First-principles data

ordered Hf₀.₅Zr₀.₅O₂ in Pmmn, +2.25% [010]/[100] shear strain
functional: PBEsol
mean nearest-neighbour (NN) spacing: 2.067 angstrom
d_min(Hf–first shell): 2.064 angstrom
longest Hf bond length in the first coordination shell: 2.065 angstrom

YZnP in P6̄m2, at the lattice parameters of YCuP
functional: PBEsol
mean nearest-neighbour (NN) spacing: 2.490 angstrom
mean distance d_avg of the 3 nearest atoms from the Zn site: 2.248 angstrom

ScHBr₂ in P6₃/mmc, at the lattice parameters of LuHBr₂
functional: rVV10
mean nearest-neighbour (NN) spacing: 2.506 angstrom
mean distance d_avg of the 3 nearest atoms from the Sc site: 2.170 angstrom

BaAuSn in P63/mmc, +1.5% biaxial strain in the (11-20) plane, other dimensions held
functional: r²SCAN
mean nearest-neighbour (NN) spacing: 3.067 angstrom
d_min(Ba–first shell): 3.722 angstrom
longest Ba bond length in the first coordination shell: 3.767 angstrom

Ta3AlC2 in P63/mmc, +1.5% uniaxial strain along [1-100], other dimensions held
functional: r²SCAN
mean nearest-neighbour (NN) spacing: 2.307 angstrom
d_min(C–first shell): 2.191 angstrom
longest C bond length in the first coordination shell: 2.229 angstrom

CuAl in Pmmm, on the lattice of PtAl
functional: PBEsol
mean nearest-neighbour (NN) spacing: 2.650 angstrom
mean distance d_avg of the 8 nearest atoms from the Cu site: 2.650 angstrom

CsAgHfF₆ in P312, +6.75% [11̄00]/[112̄0] shear strain
functional: HSE06
mean nearest-neighbour (NN) spacing: 2.173 angstrom
d_min(Ag–first shell): 2.484 angstrom
longest Ag bond length in the first coordination shell: 2.540 angstrom

NbCu in P4/mmm, at the lattice parameters of NbPt
functional: r²SCAN
mean nearest-neighbour (NN) spacing: 2.803 angstrom
mean distance d_avg of the 12 nearest atoms from the Cu site: 2.838 angstrom

Li₂MgCdBiSb in Pmm2, +3.6% [001]/[100] shear strain
functional: HSE06
mean nearest-neighbour (NN) spacing: 2.875 angstrom
d_min(Bi–first shell): 2.875 angstrom
longest Bi bond length in the first coordination shell: 2.981 angstrom

RuWCN in I4₁md, at the lattice parameters of TiWCN
functional: r²SCAN
mean nearest-neighbour (NN) spacing: 2.022 angstrom
mean distance d_avg of the 6 nearest atoms from the Ru site: 2.176 angstrom

LaAgAl₆ in P4/mmm, at the lattice parameters of SrAgAl₆
functional: r²SCAN
mean nearest-neighbour (NN) spacing: 2.718 angstrom
mean distance d_avg of the 16 nearest atoms from the La site: 3.466 angstrom

MgPbSSe in P4/mmm, on the lattice of MgCdSSe
functional: r²SCAN
mean nearest-neighbour (NN) spacing: 2.737 angstrom
mean distance d_avg of the 6 nearest atoms from the Pb site: 2.742 angstrom

Ni₅SnSb in P4/mmm, at the lattice parameters of Pt₅SnSb
functional: r²SCAN
mean nearest-neighbour (NN) spacing: 2.750 angstrom
average distance from the Ni site to its first coordination shell: 2.786 angstrom

TiIrAs in F4̄3m, at the lattice parameters of TiCoAs
functional: r²SCAN
mean nearest-neighbour (NN) spacing: 2.411 angstrom
mean distance d_avg of the 8 nearest atoms from the Ir site: 2.411 angstrom

BaBeGeO₄ in Cm, at the lattice parameters of BaBeSiO₄
functional: HSE06
mean nearest-neighbour (NN) spacing: 1.758 angstrom
mean distance d_avg of the 4 nearest atoms from the Ge site: 1.730 angstrom

SrYAgSSe₂ in Cmcm, at the lattice parameters of BaYAgSSe₂
functional: r²SCAN
mean nearest-neighbour (NN) spacing: 2.723 angstrom
mean distance d_avg of the 11 nearest atoms from the Sr site: 3.488 angstrom

YInO₃ in Pnma, +0.75% [001]/[010] shear strain
functional: r²SCAN
mean nearest-neighbour (NN) spacing: 2.165 angstrom
d_min(O–first shell): 2.130 angstrom
longest O bond length in the first coordination shell: 2.313 angstrom

Ni₆In₅Sn in R32, +0.75% [0001]/[11̄00] shear strain
functional: r²SCAN
mean nearest-neighbour (NN) spacing: 2.557 angstrom
d_min(Sn–first shell): 2.576 angstrom
longest Sn bond length in the first coordination shell: 2.589 angstrom

ordered PbS₀.₈Te₀.₂ in R3̄m, (112̄0) in-plane biaxial strain of +2%, no out-of-plane cell relaxation
functional: HSE06
mean nearest-neighbour (NN) spacing: 3.041 angstrom
d_min(Te–first shell): 3.245 angstrom
longest Te bond length in the first coordination shell: 3.247 angstrom

V₂RuNiSn₂ in I4̄2d, at the lattice parameters of Ta₂RuNiSn₂
functional: r²SCAN
mean nearest-neighbour (NN) spacing: 2.572 angstrom
mean distance d_avg of the 4 nearest atoms from the V site: 2.629 angstrom

CuAgZnGeS₄ in I4̄, +1.12% [110]/[001] shear strain
functional: HSE06
mean nearest-neighbour (NN) spacing: 2.303 angstrom
d_min(Ag–first shell): 2.516 angstrom
longest Ag bond length in the first coordination shell: 2.521 angstrom

Be5Cu in F-43m, on the lattice of Be5Pd
functional: r²SCAN
mean nearest-neighbour (NN) spacing: 2.234 angstrom
mean distance d_avg of the 16 nearest atoms from the Cu site: 2.505 angstrom

TaCuGe in P6₃/mmc, at the lattice parameters of ZrCuGe
functional: r²SCAN
mean nearest-neighbour (NN) spacing: 2.543 angstrom
mean distance d_avg of the 12 nearest atoms from the Ta site: 2.904 angstrom

YScF₆ in Fm3̄m, at the lattice parameters of YGaF₆
functional: HSE06
mean nearest-neighbour (NN) spacing: 1.979 angstrom
mean distance d_avg of the 6 nearest atoms from the Sc site: 1.962 angstrom